Compound, Space group, Method, Remark, Result
Ca₃MgO₄, Pm3̄m, r²SCAN, -, total magnetic moment per atom 0.00 μB/atom
Ba₆Sb₂O, I4/mcm, r²SCAN, -, V/N 44.4 Å^3/atom
NaSr₄B₃N₆, Im3̄m, GGA-PBEsol, -, formation energy from the elements -1.11 eV/atom
(100)-oriented Li₃MgBeAl₇Sb₄Te₈ surface, P1, r²SCAN+rVV10, -, γ_surf 0.52 J/m2
La₁₆TbIr₁₅O₄₈, P1, r²SCANh, 4f levels left out, theoretical Eg 1.94 eV
CuSiB6, Cmce, r²SCAN, -, total magnetic moment per atom 0.00 μB/atom
Sn2Te5, C2/m, r²SCAN+rVV10, -, total magnetic moment per atom 0.00 μB/atom
Si₇C₆, P4̄m2, r²SCAN, -, volumetric mass density 3.07 g cm⁻³; E_coh 6.24 eV/atom
Mn₅Ge₄O₁₈, C2/m, r²SCAN, the magnetic order is undecided, maximum local magnetic moment 2.47 Bohr magnetons; magnetisation μ0M 0.14 T; magnetic energy difference ΔE = E_other − EFM (lowest-energy other order) -31 meV per magnetic atom
(001)-oriented K₂Ge₂SiO₇ surface, P2₁, r²SCAN+rVV10, -, γ_surf 0.60 J/m2
Ba₂PdCu, R3m, r²SCAN+rVV10, -, total magnetic moment per atom 0.00 μB/atom
B11 TiAg, P4/nmm, r²SCAN, -, bulk elastic modulus 120 GPa
Cs2NdTbTe4, P2/c, r²SCAN, -, V/N 41.0 Å^3/atom
WMn₄Ni₈Hg₈, P4/m, r²SCAN, -, formation energy from the elements 0.14 eV/atom
W₁₂FeAl, Cmmm, r²SCAN, -, bulk elastic modulus 282 GPa
B₆O₃N₄, P6̄2m, a fit to the RPA's screening (on r²SCAN's bands), -, range-separation parameter of the model dielectric function 1.34 Å⁻¹
(011̄8)-oriented Li₁₂Ge₂S₅ surface, R3̄m, r²SCAN, -, γ_surf 0.48 J/m2
BaCeTiN₃, P2₁/c, r²SCANh, -, V/N 17.4 Å^3/atom
ThMg₂₆B₅₄, P6/mmm, r²SCAN, -, total magnetic moment per atom 0.00 μB/atom
MgHf₅N₆, C2/m, r²SCAN, -, total magnetic moment per atom 0.00 μB/atom
Ni₂IrPt₂, I4mm, r²SCAN, -, volumetric mass density 17.43 g cm⁻³; signed distance to the hull of all other phases (positive above) 61 meV atom⁻¹; E_coh 5.60 eV/atom; DOS at EF 0.92 per eV per atom
(001)-oriented Sc₂MgZrAs₄ surface, I4/mmm, r²SCAN, -, γ_surf 0.68 J/m2
(111̄)-oriented Ag₃Al₅S₉ surface, C2, r²SCAN+rVV10, -, γ_surf 0.70 J/m2
EuZnIn₁₂Se₇S₇, P3, r²SCAN+rVV10, -, formation energy from the elements -0.63 eV/atom